Computed values

Mg on Ge's site in alpha-quartz GeO2 (space group P3121) (charge -1, spin 1/2, about C2 symmetry, nucleus: O with 1 Ge at 1.74 Å and 1 Mg at 1.96 Å, with the most spin, mean of 2 alike) was studied in DD-PBE0 on HSE06 geometries, where its isotropic ¹⁷O hyperfine coupling a equals -46.1 MHz, its axial ¹⁷O hyperfine coupling b (A∥ = a + 2b) equals -77.6 MHz, its quadrupole coupling eQVzz/h of ¹⁷O equals 8.34 MHz and its net spin on the atom (in its Voronoi cell) equals 0.495 electrons.

the reaction P(CF3)2(g) + e⁻ → P(CF3)⁺(g, rearranged) + CF3(g) + 2e⁻ was studied in CCSD(T)//ωB97X-D3(BJ) (remark: not checked against measurements), where its thermochemical threshold energy at 0 K equals 11.05 eV.

Within r²SCAN+rVV10, the ligand transfer O* + SOBr2 → O-SOBr* + Br*, which hands Br to a top Si atom (originally bonded to 4 O) on a-SiO2 with 1.4 free OH/nm² (1.45 nm^2 surface supercell) (remark: one patch of a glass that a learned potential made; the site is in a strained three-membered ring; the surface is metastable, as it has a lower form) is found to have a Br-Si distance at the transition state (a bond that the reaction forms) of 2.43 Å, a S-O distance at the transition state (a bond that the reaction forms) of 2.22 Å, a S-Br distance at the transition state (a bond that the reaction breaks) of 2.45 Å and a lower bound on the transition state's imaginary frequency of 160 cm-1.

Within r²SCAN+rVV10, a surface In atom (bonded to 3 P, and to S of the adsorbate; 0.5 Å below the adsorbate-free surface's top heavy atom) beside intact adsorbed H2S on clean InP(110) (adsorbed at a surface density of 0.68 × 10¹⁴ per cm²) is found to have a bond length In-P of 2.54 Å and a bond length In-S (to the adsorbate) of 2.74 Å.

Within ωB97X-D3(BJ), the pre-reaction complex of the gas-phase protolysis TaI5 + H2O2 → Ta(OOH)I4 + HI (spin multiplicity 1) is found to have a H-I distance (bond that the reaction forms) of 2.55 Å and a H-I Mayer bond order (bond that the reaction forms) of 0.09.

Within LAK on r²SCAN geometries, a Zn atom (bonded to 4 O at 1.90 to 2.08 Å) in amorphous Ga-Zn-O with Ga:Zn = 1:5 (defect-free quenched configuration #4) (remark: such values missed their lab check; a learned potential made the glass) is found to have a quadrupole coupling C_Q of ⁶⁷Zn of 24.3 MHz.

the gas-phase oxidative addition Rh(EtCp) + GeH4 → RhH(EtCp)(GeH3) was studied in r²SCAN-D4//ωB97X-D3(BJ) (remark: the same calculation in ωB97M-V missed its lab check on transition metals' reaction enthalpies; a species has a lower isomer), where its reaction enthalpy at 298 K equals -206.6 kJ/mol.

Within r²SCAN on r²SCAN+rVV10 geometries, one HF molecule in As2Se3 in the amorphous state (guest in the most stable position of one cell, its centre 2.92 Å from the nearest atom of the empty glass, nearest guest–host pair H–Se at 2.23 Å) (remark: not checked against measurements; a learned potential made the glass) is found to have a solution energy (from the free gas, negative if bound) of -0.39 eV.

the reaction Al(N(CH3)2)2(iPr-amd)* → Al(N(CH3)2)2* + iPr-amd* on Al/Cu-terminated η2-CuAl(001) (axes b < c < a) (iPr-amd: N,N'-diisopropylacetamidinate) was studied in optB88-vdW//rev-vdW-DF2 (remark: this method puts whole depositions too far uphill), where its reaction energy (each species adsorbed separately) equals -0.76 eV.

The etch step *OH + *OH → *O + H2O(g) (H2O forming from OH and a neighbouring OH; once the site has reacted with 2 HBr) on Y2O3(111) (bixbyite, Ia-3, clean surface) (supercell cross-section 1.94 nm²) was studied in rev-vdW-DF2//r²SCAN+rVV10 (remark: not checked against measurements; the initial surface may have a lower form), where its reaction energy (to the separated products) equals 3.28 eV and its reaction energy (to the adsorbed products, before desorption) equals 1.98 eV.

The band of the Si-N stretch of NH2 bonded to Si (3 modes per cell) at the reacting site before the step N-H* + RuCp2 → N-Ru(C5H5)* + CpH on β-Si3N4(0001) with 6.0 NH2 and 6.0 NH per nm² (1.5 nm² cell) was studied in HSE06-D3(BJ) (remark: such values missed their lab check in r2SCAN+rVV10), where its harmonic wavenumber (intensity-weighted mean) equals 848 cm-1.

Within LAK, Mg-substituted Hf site in an a-HfO2 layer stack contacted by TiN(001) electrodes (site coordinated to 1 N and 5 O, 2.4 Å from the electrode's surface plane at interface 1, 8.6×10¹³ cm⁻²) (remark: one site in one model; not checked against measurements) is found to have a formation energy at the electrode's Fermi level (against hcp Mg and hcp Hf) of 0.30 eV.